compound & symmetry & method & remark & result \\
\hline
NaHSe & I4mm, tetragonal & rev-vdW-DF2 & doubtful & reciprocal of the direction-averaged inverse hole effective mass 1.060 m_e \\
Li$_6$AsO$_5$I & F-43m, cubic & r2SCAN & doubtful & reciprocal of the direction-averaged inverse hole effective mass 3.005 m_e \\
W$_3$Te$_5$O & Cm, monoclinic & rVV10 & - & reciprocal of the direction-averaged inverse hole effective mass 0.928 m_e; VRH shear modulus G 22.29 GPa; isotropic Young's modulus in the Voigt–Reuss–Hill (VRH) scheme 56.49 GPa; VRH Poisson's ratio 0.267 \\
MgGeAs$_2$ & Pna2$_1$, orthorhombic & r2SCAN & - & reciprocal of the direction-averaged inverse hole effective mass 0.250 m_e; frequency of the highest optical mode at Γ in the computed cell 296.1 cm^-1 \\
HfPtS$_2$Se$_2$ & C2/m, monoclinic & r2SCAN+rVV10 & - & reciprocal of the direction-averaged inverse hole effective mass 0.430 m_e \\
InCdBiCl$_6$ & P312, trigonal & r2SCAN & - & reciprocal of the direction-averaged inverse hole effective mass 0.886 m_e \\
Ga$_2$Al$_5$N$_7$ & R3m, rhombohedral & PBEsol & - & reciprocal of the direction-averaged inverse hole effective mass 0.682 m_e; VRH shear modulus G 114.4 GPa; isotropic Young's modulus in the Voigt–Reuss–Hill (VRH) scheme 287.6 GPa; stiffness matrix element C11 388.1 GPa; stiffness matrix element C12 119.5 GPa \\
LuYO$_4$ & Cm, monoclinic & OFR2 & - & reciprocal of the direction-averaged inverse hole effective mass 2.095 m_e \\